optPBE-vdW gives intermetallic Nb16ZrV (C2/m) (remark: doubtful: it includes the strain energy of another functional's geometry) an energy of mixing from Nb8V and Nb8Zr in the I4/mmm structure of 11.69 meV/atom.